Computed values

formula	space group	case	functional	remark	result
Rb2SrSn2S4	C2/m	+1% biaxial strain in the (001) plane	evGW@r²SCAN	-	calculated band gap 2.04 eV
SnMgLi2Te4	I-4	-	HSE06	doubtful	mean electron mass 0.46 electron masses
Si2CP4	Aea2	-	rMS-RPBEl	doubtful: it includes the strain energy of another functional's geometry	energy of formation 0.31 eV per atom
Zr7HfC4N	R3m	-	MS-PBEl	-	calculated band gap 0.00 eV
ScSb2	P4/nmm	-	PBEsol	-	energy of formation -0.57 eV per atom
AlCoRuTi	Pmmm	-	r2SCAN	-	lowest optical phonon at the zone centre (negative if imaginary) 207.3 cm⁻¹
Ag2IrBr6	Fm-3m	on the lattice of K2IrBr6	r2SCAN	-	mean distance to the nearest neighbour 2.730 Å; mean distance from the Ag site to its 12 nearest neighbours 3.642 Å
Hf3C2	P-3m1	-	optB88-vdW	-	density of states within about 0.2 eV of the Fermi level 0.511 states/eV per atom
TiSr4GeO8	Cmmm	keeping the Sr4SiGeO8 lattice	HSE06+BSE	-	binding energy of the lowest direct exciton 0.832 eV; energy of the lowest bright exciton 4.027 eV; refractive index at 589 nm with excitons 2.127
Au2CuSn	Fm-3m	-	LDA	without LO-TO splitting	top optical phonon 133 cm⁻¹
ScNi2TaO6	R3	-	PBEsol	-	elastic constant C33 276.7 GPa; elastic constant C44 81.90 GPa; largest spin moment on one atom 1.403 μB; Poisson's ratio (Hill average) 0.334; longitudinal speed of sound in a polycrystal 6.441 km/s; transverse speed of sound in a polycrystal 3.218 km/s
Sr6Pt2Au	P-31m	+1.2% biaxial strain in the (0001) plane	r2SCAN	doubtful: the k-mesh, or the interpolation on it, may be too coarse	density of states within about 0.2 eV of the Fermi level 0.511 states/eV per atom
scandium orthoniobate (ScNbO4)	P-4m2	-	MGGAC	-	hole mass (harmonic mean over directions) 1.317 m_e
CdHg3BeSe5	Imm2	-	HSE06	-	calculated smallest direct gap 0.682 eV
silver tetracyanoborate (AgBC4N4)	P-43m	-1.6% isotropic strain within the (001) plane	LDA	-	volume 17.9 Å³ per atom
C8H4As2	P21/c	-	rVV10	doubtful	density of states within about 0.4 eV of the Fermi level 0.033 states/eV per atom
PdCo4Fe	P6/mmm	-	PBEsol	-	Young's modulus (Hill average) 218.3 GPa; elastic constant C11 383.7 GPa; elastic constant C12 161.0 GPa; elastic constant C13 125.5 GPa; elastic constant C33 374.1 GPa; elastic constant C44 47.43 GPa
Pb2AgAu2Pd3	Amm2	-	HSE06	doubtful: it includes the strain energy of another functional's geometry	energy of formation -0.20 eV per atom
cubic pyrochlore calcium pyrotantalate	-	[111] axis strained uniaxially by -1.6%	PBEsol	-	mean electron mass 0.68 electron masses
TaCoPtAl	F-43m	-	r2SCAN	-	volume 14.7 Å³ per atom
PbH3Cl	Cmc21	-	DD-RSH-CAM	-	calculated band gap 6.35 eV
InSc3O6	R3	-	MS-B86bl	-	median energy of the optical transitions 8.149 eV
RuPd2ZrSi4	Pm	-	r2SCAN	-	density 6.861 g/cm³; mean distance to the nearest neighbour 2.434 Å; lattice constant a 5.808 Å; lattice constant b 3.773 Å; lattice constant c 5.838 Å; β of the conventional cell 101.7 °
Al2TeSe4	C2/m	-	rVV10	-	volume 27.1 Å³ per atom
VNiCoGa	F-43m	-	PBEsol	-	density of states within about 0.2 eV of the Fermi level 1.181 states/eV per atom; mean Fermi velocity 1.630 10⁵ m/s; spin polarisation near the Fermi level -22.90 %; largest spin moment on one atom 0.422 μB
Ba4Rh2AgAuN2	I4/mmm	-	r2SCAN	-	lattice constant a 8.122 Å; lattice constant c 7.608 Å; density 7.199 g/cm³; mean distance to the nearest neighbour 2.598 Å
Nb3Cr2	P4/mmm	-	PBEsol	-	volume 15.0 Å³ per atom
PbGaKS4	I-4	-	PBEsol	-	volume 29.1 Å³ per atom
CoNiZnO4	Imma	at 10 GPa	r2SCAN	-	density of states within about 0.4 eV of the Fermi level 0.259 states/eV per atom; spin polarisation near the Fermi level 87.26 %; largest spin moment on one atom 0.969 μB
MoFeY2CSi2	Cm	-	PET-OMat-S (machine-learned potential)	-	volume 16.5 Å³ per atom
zinc-blende Si0.5Ge0.5	-	[001] axis strained uniaxially by -3.6%	r2SCAN	-	calculated smallest direct gap 2.072 eV
Os2ScGe2	I4/mmm	-	LDA	without LO-TO splitting	top optical phonon 319 cm⁻¹